DFT results

Calculations on the (100) surface of BeZnSn2As4 [I-4] (14.3 Å film) with LDA (remark: doubtful: it includes the strain energy of another functional's geometry) yield an E_surf of 1.0 J/m^2.

With r²SCAN+SOC, we obtain for the orthorhombic Cu2 Ge1 S3(100) surface [Imm2, no. 44] (5.6-Å-thick slab) (remark: doubtful: it includes the strain energy of another functional's geometry) an E_surf of 0.5 J/m^2.